Within r2SCAN, MgSn(AsO$_{4}$)$_{2}$ in C2/m is found to have a Pugh's ratio B/G of 1.48, a longitudinal wave speed c$_{L}$ of 5.60 km s⁻¹, a shear sound velocity of 3.34 km s⁻¹, a Debye velocity of 3.70 km s⁻¹, a Debye temperature T$_{D}$ of 477 K and a κ$_{ph}$,min of 1.3 W/(m·K). Within r2SCAN+rVV10, C$_{12}$H$_{10}$CoN$_{8}$ in P$\bar{1}$ is found to have a Pugh's ratio B/G of 2.09, a longitudinal wave speed c$_{L}$ of 3.88 km s⁻¹, a shear sound velocity of 2.10 km s⁻¹, a Debye velocity of 2.34 km s⁻¹, a Debye temperature T$_{D}$ of 324 K and a κ$_{ph}$,min of 0.97 W/(m·K). ZnMoN$_{2}$ in P6$_{3}$/mmc was studied in r2SCAN, where its Pugh's ratio B/G equals 2.28, its longitudinal wave speed c$_{L}$ equals 7.37 km s⁻¹, its shear sound velocity equals 3.88 km s⁻¹, its Debye velocity equals 4.34 km s⁻¹, its Debye temperature T$_{D}$ equals 604 K and its κ$_{ph}$,min equals 1.8 W/(m·K). Within r2SCAN, ZrRhPtGa in I$\bar{4}$m2 (remark: metallic, and in good metals electrons carry most of the heat) is found to have a Pugh's ratio B/G of 3.39, a longitudinal wave speed c$_{L}$ of 4.79 km s⁻¹, a shear sound velocity of 2.20 km s⁻¹, a Debye velocity of 2.48 km s⁻¹, a Debye temperature T$_{D}$ of 294 K and a κ$_{ph}$,min of 0.81 W/(m·K). ZnSe in R3m was studied in r2SCAN, where its Pugh's ratio B/G equals 2.19, its longitudinal wave speed c$_{L}$ equals 4.45 km s⁻¹, its shear sound velocity equals 2.37 km s⁻¹, its Debye velocity equals 2.65 km s⁻¹, its Debye temperature T$_{D}$ equals 278 K and its κ$_{ph}$,min equals 0.64 W/(m·K). In the lab, ZnSe (F-43m) shows a longitudinal speed of sound of 4.58 km/s, a transverse speed of sound of 2.46 km/s and a Debye temperature of 271.7 K (calorimetric, extrapolated to 0 K). C$_{4}$H$_{13}$Cl$_{2}$N$_{5}$O$_{2}$ in C2/c was studied in r2SCAN+rVV10, where its Pugh's ratio B/G equals 3.22, its longitudinal wave speed c$_{L}$ equals 3.95 km s⁻¹, its shear sound velocity equals 1.85 km s⁻¹, its Debye velocity equals 2.08 km s⁻¹, its Debye temperature T$_{D}$ equals 291 K and its κ$_{ph}$,min equals 0.94 W/(m·K). Within r2SCAN+rVV10, InCl in Cmcm is found to have a Pugh's ratio B/G of 2.33, a longitudinal wave speed c$_{L}$ of 2.71 km s⁻¹, a shear sound velocity of 1.41 km s⁻¹, a Debye velocity of 1.58 km s⁻¹, a Debye temperature T$_{D}$ of 155 K and a κ$_{ph}$,min of 0.33 W/(m·K). Within r2SCAN+rVV10, SrCaP$_{2}$ in P$\bar{6}$2m is found to have a Pugh's ratio B/G of 1.60, a longitudinal wave speed c$_{L}$ of 5.71 km s⁻¹, a shear sound velocity of 3.33 km s⁻¹, a Debye velocity of 3.70 km s⁻¹, a Debye temperature T$_{D}$ of 372 K and a κ$_{ph}$,min of 0.79 W/(m·K). NbRhSb in F$\bar{4}$3m was studied in r2SCAN (remark: metallic, and in good metals electrons carry most of the heat), where its Pugh's ratio B/G equals 3.57, its longitudinal wave speed c$_{L}$ equals 5.04 km s⁻¹, its shear sound velocity equals 2.28 km s⁻¹, its Debye velocity equals 2.57 km s⁻¹, its Debye temperature T$_{D}$ equals 283 K and its κ$_{ph}$,min equals 0.73 W/(m·K). YMoO$_{3}$ in Pnma was studied in r2SCAN+U, where its Pugh's ratio B/G equals 2.61, its longitudinal wave speed c$_{L}$ equals 6.70 km s⁻¹, its shear sound velocity equals 3.38 km s⁻¹, its Debye velocity equals 3.79 km s⁻¹, its Debye temperature T$_{D}$ equals 487 K and its κ$_{ph}$,min equals 1.4 W/(m·K). Within r2SCAN, SrZr(PO$_{4}$)$_{2}$ in C2/m is found to have a Pugh's ratio B/G of 1.58, a longitudinal wave speed c$_{L}$ of 5.77 km s⁻¹, a shear sound velocity of 3.38 km s⁻¹, a Debye velocity of 3.75 km s⁻¹, a Debye temperature T$_{D}$ of 463 K and a κ$_{ph}$,min of 1.2 W/(m·K). Na$_{5}$P$_{3}$O$_{10}$ in C2/c was studied in r2SCAN, where its Pugh's ratio B/G equals 1.78, its longitudinal wave speed c$_{L}$ equals 5.35 km s⁻¹, its shear sound velocity equals 3.03 km s⁻¹, its Debye velocity equals 3.37 km s⁻¹, its Debye temperature T$_{D}$ equals 428 K and its κ$_{ph}$,min equals 1.2 W/(m·K). Sr2YRh9 in R-3m was studied in r2SCAN (remark: metallic, and in good metals electrons carry most of the heat), where its Pugh's ratio B/G equals 2.87, its longitudinal wave speed c$_{L}$ equals 4.76 km s⁻¹, its shear sound velocity equals 2.32 km s⁻¹, its Debye velocity equals 2.61 km s⁻¹, its Debye temperature T$_{D}$ equals 297 K and its κ$_{ph}$,min equals 0.77 W/(m·K). aluminogermanate sodalite Li$_{4}$Al$_{3}$Ge$_{3}$O$_{12}$I was studied in r2SCAN, where its Pugh's ratio B/G equals 1.89, its longitudinal wave speed c$_{L}$ equals 5.50 km s⁻¹, its shear sound velocity equals 3.06 km s⁻¹, its Debye velocity equals 3.41 km s⁻¹, its Debye temperature T$_{D}$ equals 417 K and its κ$_{ph}$,min equals 1.1 W/(m·K). Cu$_{3}$Au$_{3}$Al$_{2}$ in Pmmm was studied in r2SCAN (remark: metallic, and in good metals electrons carry most of the heat), where its Pugh's ratio B/G equals 4.87, its longitudinal wave speed c$_{L}$ equals 4.02 km s⁻¹, its shear sound velocity equals 1.61 km s⁻¹, its Debye velocity equals 1.83 km s⁻¹, its Debye temperature T$_{D}$ equals 223 K and its κ$_{ph}$,min equals 0.68 W/(m·K). TiMnSi$_{2}$ in Pbam was studied in r2SCAN (remark: metallic, and in good metals electrons carry most of the heat), where its Pugh's ratio B/G equals 1.29, its longitudinal wave speed c$_{L}$ equals 7.98 km s⁻¹, its shear sound velocity equals 4.93 km s⁻¹, its Debye velocity equals 5.44 km s⁻¹, its Debye temperature T$_{D}$ equals 685 K and its κ$_{ph}$,min equals 1.8 W/(m·K). Sc$_{6}$WBi$_{2}$ in P$\bar{6}$2m was studied in r2SCAN (remark: metallic, and in good metals electrons carry most of the heat), where its Pugh's ratio B/G equals 1.60, its longitudinal wave speed c$_{L}$ equals 4.37 km s⁻¹, its shear sound velocity equals 2.55 km s⁻¹, its Debye velocity equals 2.83 km s⁻¹, its Debye temperature T$_{D}$ equals 293 K and its κ$_{ph}$,min equals 0.64 W/(m·K). Mn$_{4}$NiAuN$_{2}$ in P$\bar{6}$m2 was studied in r2SCAN (remark: metallic, and in good metals electrons carry most of the heat), where its Pugh's ratio B/G equals 1.94, its longitudinal wave speed c$_{L}$ equals 5.23 km s⁻¹, its shear sound velocity equals 2.89 km s⁻¹, its Debye velocity equals 3.22 km s⁻¹, its Debye temperature T$_{D}$ equals 420 K and its κ$_{ph}$,min equals 1.2 W/(m·K). IrPtSi$_{4}$ in I4$_{1}$/amd was studied in r2SCAN (remark: metallic, and in good metals electrons carry most of the heat), where its Pugh's ratio B/G equals 4.89, its longitudinal wave speed c$_{L}$ equals 5.14 km s⁻¹, its shear sound velocity equals 2.06 km s⁻¹, its Debye velocity equals 2.33 km s⁻¹, its Debye temperature T$_{D}$ equals 278 K and its κ$_{ph}$,min equals 0.83 W/(m·K). Within r2SCAN, CaIr$_{4}$Zn$_{8}$ in I4/mmm (remark: metallic, and in good metals electrons carry most of the heat) is found to have a Pugh's ratio B/G of 2.16, a longitudinal wave speed c$_{L}$ of 4.46 km s⁻¹, a shear sound velocity of 2.39 km s⁻¹, a Debye velocity of 2.67 km s⁻¹, a Debye temperature T$_{D}$ of 317 K and a κ$_{ph}$,min of 0.82 W/(m·K). Rh$_{3}$InPbS$_{2}$ in R$\bar{3}$m was studied in r2SCAN (remark: metallic, and in good metals electrons carry most of the heat), where its Pugh's ratio B/G equals 1.96, its longitudinal wave speed c$_{L}$ equals 4.43 km s⁻¹, its shear sound velocity equals 2.44 km s⁻¹, its Debye velocity equals 2.72 km s⁻¹, its Debye temperature T$_{D}$ equals 307 K and its κ$_{ph}$,min equals 0.74 W/(m·K). Zr5Au4Al in P4/mmm was studied in r2SCAN (remark: metallic, and in good metals electrons carry most of the heat), where its Pugh's ratio B/G equals 3.12, its longitudinal wave speed c$_{L}$ equals 3.98 km s⁻¹, its shear sound velocity equals 1.88 km s⁻¹, its Debye velocity equals 2.12 km s⁻¹, its Debye temperature T$_{D}$ equals 235 K and its κ$_{ph}$,min equals 0.60 W/(m·K). VMnB3 in Cmcm was studied in r2SCAN (remark: metallic, and in good metals electrons carry most of the heat), where its Pugh's ratio B/G equals 1.14, its longitudinal wave speed c$_{L}$ equals 10.0 km s⁻¹, its shear sound velocity equals 6.36 km s⁻¹, its Debye velocity equals 6.99 km s⁻¹, its Debye temperature T$_{D}$ equals 1040 K and its κ$_{ph}$,min equals 3.2 W/(m·K). Ag$_{2}$BiO$_{3}$ in Pnn2 was studied in r2SCAN, where its Pugh's ratio B/G equals 8.39, its longitudinal wave speed c$_{L}$ equals 3.83 km s⁻¹, its shear sound velocity equals 1.23 km s⁻¹, its Debye velocity equals 1.40 km s⁻¹, its Debye temperature T$_{D}$ equals 168 K and its κ$_{ph}$,min equals 0.57 W/(m·K).